Simulation summary

## corderoite (Hg₃S₂Cl₂) [I2₁3, #199]
DFT-PBE results
formation enthalpy: -0.43 eV per atom

## Mn5(SO4)6 [P-1]
DFT-r2SCAN results
formation enthalpy: -1.65 eV per atom